Computed values

Q: What does PET-OMat-S (machine-learned potential) give for Y2Zr2Rh3 (space group R-3m) (+1% biaxial strain in the (0001) plane)?
A: The energy relative to the unstrained cell is 1.920 meV/atom and the mean in-plane stress, positive in tension is 1.442 GPa.

Task: estimate the HSE06 hybrid DFT result for Ba2ZrO2Se2 (space group I4/mmm).
Answer: calculated smallest direct gap 2.588 eV, shear modulus (Hill average) 41.62 GPa, Young's modulus (Hill average) 103.4 GPa, elastic constant C11 157.7 GPa, elastic constant C12 87.24 GPa and elastic constant C13 21.17 GPa

Task: estimate the r2SCAN meta-GGA result for Sc2CoRh3Sn2 (space group Fmmm) (+3% [100] uniaxial strain).
Answer: volume 16.2 Å³ per atom

Q: What does SOGGA give for Ti4Rh4Sb3As (space group P-43m)?
A: The volume is 17.9 Å³ per atom.

Q: What does r2SCANh give for Cu2NiO2 (space group C2/c) (spins up-down-up-down)?
A: The largest spin moment on one atom is 1.620 μB and the energy relative to the parallel start is 15.12 meV per Ni atom.

Q: What does sX-LDA give for K5CuAs2 (space group R-3m)?
A: The calculated smallest direct gap is 0.966 eV.

Q: What does PET-OMAD-S+D3(BJ) (machine-learned potential) give for SrTlO6I (space group P312)?
A: The volume is 15.2 Å³ per atom.

Q: What does r2SCAN meta-GGA give for SrAg2SnS3Se (space group P1)?
A: The volume is 24.8 Å³ per atom.

Q: What does DFT (PBEsol) give for Te2SeSO8 (space group Cm) (-0.8% uniaxial strain along [100])?
A: The energy relative to the unstrained cell is 0.391 meV/atom and the uniaxial stress, positive in tension is -0.630 GPa.

Q: What does WC give for RbBeAs (space group P63/mmc) (on the lattice of RbBeP)?
A: The calculated smallest direct gap is 0.323 eV.

Q: What does r2SCAN meta-GGA give for Ta3V3In2 (space group I4mm)?
A: The formation energy is 0.02 eV per atom.

Q: What does r2SCAN-L give for PbHgS2 (space group C2/m) (remark: doubtful: it includes the strain energy of another functional's geometry)?
A: The formation energy is -0.37 eV per atom.

Q: What does DFT (PBEsol) give for NbV3Mo2Si2 (space group Pmm2) (+1% uniaxial strain along [010])?
A: The volume is 13.9 Å³ per atom.

Q: What does DFT (PBEsol) give for CoRu2Pd (space group P4/mmm)?
A: The density is 11.89 g/cm³, the mean distance to the nearest neighbour is 2.553 Å, the lattice constant a is 2.620 Å, the lattice constant c is 7.472 Å and the mean distance from the Ru site to its 12 nearest neighbours is 2.629 Å.

Task: estimate the HSE06 hybrid DFT result for In2SbAl2P5 (space group I-4m2) (lattice parameters set to In2GaAl2P5 values).
Answer: density of states within about 0.2 eV of the Fermi level 0.133 states/eV per atom

Task: estimate the HSE06 hybrid DFT result for SnSi3O8 (space group C2).
Answer: volume 16.6 Å³ per atom